Calculated properties

| Crystal | Symmetry | Case | Functional | Remark | Result |
|---|---|---|---|---|---|
| WMoSe₄ | #35 | - | r2SCAN meta-GGA | - | powder d 6.89 pm/V; largest d with pump and harmonic polarised alike 11.0 pm/V; Miller ratio 0.005 pm/V |
| 1T-SnS₂ | - | - | r2SCAN+rVV10 | - | volume 23.1 Å³ per atom |
| In₆TeO₁₂ | #148 | at 600 kelvin | r2SCAN meta-GGA | - | lattice thermal conductivity 2.5 W/(m K); isotopically pure lattice thermal conductivity 2.5 W/(m K); lattice thermal conductivity in 100 nm grains 2.0 W/(m K); lattice thermal diffusivity 0.79 mm²/s; isochoric heat capacity 3.13 MJ/(m³ K); heat capacity weighted anharmonic linewidth percent of frequency 5.4 |
| Cs₂PdF₆ | #225 | - | r2SCAN meta-GGA | - | highest polar longitudinal frequency 615 cm-1 |
| Ga₂SnTe | #122 | conduction-band electrons | r2SCAN + SOC | The undoped crystal's own electrons and holes change the coefficient by 10 μV/K or more up to 10¹⁸ per cm³ at 600 K and up to 10¹⁹ at 900 K, and the second set's often at heavier doping and lower temperature too. Those values hang on the gap, and on giving electrons and holes the same relaxation time. r2SCAN usually makes a gap too narrow. HSE06 gives these bands a gap of 0.56 eV | highest power factor over relaxation time (with a coefficient of at least 100 microvolt per K, 300 K) 8.0 ×10¹⁰ W/(m K² s) |
| BaZnBe₂(BO₃)₂F₂ | #147 | - | r2SCAN meta-GGA | - | rms displacement along one axis at 298 K (Ba) 0.084 Å; rms displacement along one axis at 298 K (Zn) 0.076 Å; rms displacement along one axis at 298 K (Be) 0.077 Å; rms displacement along one axis at 298 K (B) 0.070 Å; rms displacement along one axis at 298 K (O) 0.080 Å; rms displacement along one axis at 298 K (F) 0.092 Å |
| Al₅C₃N | #186 | - | r2SCAN meta-GGA | - | electronic permittivity 6.47; ionic permittivity 7.49; refractive index 2.54; birefringence 0.128; reflectance below the gap 0.190; electronic polarisability 15.7 Å³ per formula unit |
| In₂SiO₅ | #58 | at 600 kelvin | r2SCAN meta-GGA | - | lattice thermal conductivity 3.1 W/(m K); isotopically pure lattice thermal conductivity 3.1 W/(m K); lattice thermal conductivity in 100 nm grains 2.3 W/(m K); lattice thermal diffusivity 1.2 mm²/s; isochoric heat capacity 2.60 MJ/(m³ K); heat capacity weighted anharmonic linewidth percent of frequency 3.7 |
| Sr₄MgRe₂O₁₂ | #166 | p-type conduction | r2SCAN + SOC | - | Seebeck coefficient at 900 K (doping 1e+18 per cm³) 851 μV/K; Seebeck coefficient at 900 K (doping 1e+19 per cm³) 653 μV/K; Seebeck coefficient at 900 K (doping 1e+20 per cm³) 454 μV/K; Seebeck coefficient at 900 K (doping 1e+21 per cm³) 255 μV/K |
| InGeNbO₆ | #102 | - | r2SCAN meta-GGA | - | rms displacement at 298 K (In, c) 0.054 Å; rms displacement at 298 K (In, perpendicular to c) 0.068 Å; rms displacement at 298 K (Ge, c) 0.052 Å; rms displacement at 298 K (Ge, perpendicular to c) 0.060 Å; rms displacement at 298 K (Nb, c) 0.050 Å; rms displacement at 298 K (Nb, perpendicular to c) 0.061 Å |
| iodide sodalite (Na₄Al₃Si₃O₁₂I) | - | - | r2SCAN meta-GGA | - | static dielectric constant 5.2 |
| Ba₃SeS₂ | #164 | - | r2SCAN+rVV10 | - | nearest neighbours (Ba–S) 3.21 Å; nearest neighbours (Ba–Se) 3.28 Å |
| CoSO4 | Cmcm | at 600 K | r2SCAN+U | - | cubic forces at classical thermal displacements percent of harmonic 18; four phonon percent of heat carrying phonons scattering 19; tunnelling percent of conductivity 13 |
| In₇AlP₈ | #216 | - | r2SCAN+rVV10 | - | highest phonon frequency 410 cm-1; highest longitudinal phonon frequency at gamma 398 cm-1; mean phonon frequency 219 cm-1; Debye temperature of the mean phonon frequency 420 K; widest phonon gap 68 cm-1; zero point energy 40.8 meV/atom |
| C₄H₈MnN₂O₆ | #15 | - | r2SCAN+U+rVV10 | - | rms displacement at 298 K (Mn, a) 0.153 Å; rms displacement at 298 K (Mn, b) 0.115 Å; rms displacement at 298 K (Mn, c) 0.132 Å; rms displacement at 298 K (C, a) 0.185 Å; rms displacement at 298 K (C, b) 0.138 Å; rms displacement at 298 K (C, c) 0.172 Å |
| LiLaSn2 | Cmcm | - | PBEsol + SOC | - | plasma energy (a) 3.4 eV; plasma energy (b) 1.7 eV; plasma energy (c) 3.4 eV |
| ZnRh₂Se₄ | #227 | p-type conduction | r2SCAN + SOC | The undoped crystal's own electrons and holes change the coefficient by 10 μV/K or more up to 10¹⁹ per cm³ at 600 K and up to 10²⁰ at 900 K, and the second set's often at heavier doping and lower temperature too. Those values, of which some even have their sign reversed, hang on the gap, and on giving electrons and holes the same relaxation time. r2SCAN usually makes a gap too narrow. HSE06 gives these bands a gap of 1.17 eV | Seebeck coefficient at 600 K (doping 1e+18 per cm³) -279 μV/K; Seebeck coefficient at 600 K (doping 1e+19 per cm³) 478 μV/K; Seebeck coefficient at 600 K (doping 1e+20 per cm³) 384 μV/K; Seebeck coefficient at 600 K (doping 1e+21 per cm³) 186 μV/K |
| CuCoPtS₄ | #74 | conduction-band electrons | r2SCAN + SOC | The undoped crystal's own electrons and holes change the coefficient by 10 μV/K or more up to 10¹⁸ per cm³ at 600 K and up to 10¹⁹ at 900 K, and the second set's often at heavier doping and lower temperature too. Those values hang on the gap, and on giving electrons and holes the same relaxation time. r2SCAN usually makes a gap too narrow. HSE06 gives these bands a gap of 1.16 eV | Seebeck coefficient at 900 K (doping 1e+18 per cm³) -317 μV/K; Seebeck coefficient at 900 K (doping 1e+19 per cm³) -410 μV/K; Seebeck coefficient at 900 K (doping 1e+20 per cm³) -373 μV/K; Seebeck coefficient at 900 K (doping 1e+21 per cm³) -194 μV/K |
| HgGa₂Se₂ | #166 | - | r2SCAN+rVV10 | At 298 K the displacement of Hg is too large for harmonic theory to hold | rms displacement at 298 K (Hg, c) 0.192 Å; rms displacement at 298 K (Hg, perpendicular to c) 0.477 Å; rms displacement at 298 K (Ga, c) 0.131 Å; rms displacement at 298 K (Ga, perpendicular to c) 0.114 Å; rms displacement at 298 K (Se, c) 0.144 Å; rms displacement at 298 K (Se, perpendicular to c) 0.104 Å |
| Sr₄SeS₃ | #123 | - | r2SCAN+rVV10 | - | rms displacement at 298 K (Sr, c) 0.092 Å; rms displacement at 298 K (Sr, perpendicular to c) 0.093 Å; rms displacement at 298 K (Se, c) 0.093 Å; rms displacement at 298 K (Se, perpendicular to c) 0.089 Å; rms displacement at 298 K (S, c) 0.093 Å; rms displacement at 298 K (S, perpendicular to c) 0.095 Å |
| Ni₄Ge₃Si | #11 | - | DFT (PBEsol) | - | superconducting temperature at other mu star (0.10) 0.00 K; superconducting temperature at other mu star (0.16) 0.00 K |
| SrNi2(AsO4)2 | R-3 | - | r2SCAN+U | - | rms displacement along one axis at 0 K (Sr) 0.052 Å; rms displacement along one axis at 0 K (Ni) 0.039 Å; rms displacement along one axis at 0 K (As) 0.035 Å; rms displacement along one axis at 0 K (O) 0.058 Å |
| Ir4Si5 | P21/m | Ir 4f core level, reference: iridium, in space group 225 | r2SCAN meta-GGA | - | binding energy from the Fermi level 60.69 eV; binding energy shift -0.11 eV; initial state part of the shift -0.66 eV; screening part of the shift 0.55 eV |
| RbMnP | #129 | - | r2SCAN+rVV10 and HSE06 | - | highest polar longitudinal frequency 318 cm-1 |